Computed values

gaseous Bi(OtBu), name: (tert-butoxo)bismuth by ωB97M-V//ωB97X-D3(BJ) -> ground-state spin multiplicity 3